| Compound | Space group | Method | Result |
|---|---|---|---|
| Ti3PtO | I4/mcm | DFT-r2SCAN | site-resolved magnetic moment (Pt) 0.05 μ_B |
| Ni4SmSi | Cmmm, No. 65 | DFT-r2SCAN | width of the hyperbolic frequency range 0.00 eV; mean interband ε″ (800–2500 nm) 49 |
| BeTlRbF4 | P21/m, No. 11 | DFT-r2SCAN | shortest Be–F distance 1.54 angstrom; shortest Tl–F distance 2.72 angstrom; shortest Rb–F distance 2.78 angstrom |
| HgRb6S4 | P63mc, No. 186 | r²SCAN with spin–orbit coupling | r2SCAN band gap with spin-orbit coupling 1.99 eV |
| AuY4Se3 | Cmmm, No. 65 | DFT-r2SCAN | ΔHf -1.76 eV per atom |
| In2PdSr | Cmcm, No. 63 | DFT-r2SCAN | bulk modulus B0 52 GPa |
| VCs2Cl3F | Immm, No. 71 | r²SCAN+U+rVV10 | calculated band-gap energy 2.82 eV |
| Ag3SCl | P21, No. 4 | r²SCAN shifted to the HSE06 gap | static refractive index n(0) 2.46; high-frequency relative permittivity 6.06; refractive index at a wavelength of 589 nm 2.75; long-wavelength Δn 0.181; birefringence at 589 nm 0.333; photon energy at which the direct absorption coefficient reaches 1 μm⁻¹ 1.87 eV |
| Nb3Rb2O5Cl7 | C2/c, No. 15 | DFT-r2SCAN | conduction-band effective mass along b 8.7 mₑ; effective electron mass at 14° to the c direction 18 mₑ |
| Sn5AgTe6 | C2/m, No. 12 | r²SCAN+rVV10 | cell volume per atom 30.1 A^3/atom |
| Cu4Sr2Ge3Sb | P-4m2, No. 115 | DFT-r2SCAN | reflectivity (450 nm) 32 %; reflectivity (550 nm) 46 %; reflectivity (633 nm) 57 %; reflectivity (650 nm) 59 % |
| Al2Ba3Ge3 | Cmcm, No. 63 | DFT-r2SCAN | interband ε2 at 3 eV 20; interband ε2 at 5 eV 5.7 |
| NiMgLa2O6 | C2/m, No. 12 | r²SCAN+U | energy spacing of the two uppermost valence bands 0.01 eV |
| Bi2O9Se2 | P-1, No. 2 | DFT-r2SCAN | shortest Se–O distance 1.62 angstrom; shortest Bi–O distance 2.09 angstrom |
| FeSi-type ZrSb | - | DFT-r2SCAN | reflection dip wavelength λ_dip 420 nm; dip reflectance 42 % |
| gamma-anhydrous calcium sulfate | P6222, No. 180 | DFT-r2SCAN | S quadrupolar coupling constant CQ (absolute value) 0.432 MHz; frequency of the uppermost S NQR line 0.237 MHz; electric field gradient Vzz at O 13.2 ×10²¹ V/m²; asymmetry parameter of the electric field gradient at O 0.11; O quadrupolar coupling constant CQ (absolute value) 8.16 MHz; frequency of the uppermost O NQR line 2.44 MHz |